We ran PBEsol+U on orthorhombic Al2EuGaPt (No. 42) (remark: doubtful: it includes the strain energy of another functional's geometry) and found that its energy of mixing ΔE_mix (reference states: EuPtGa3 and EuPtAl3, both in space group I4mm) is -70.07 meV per atom.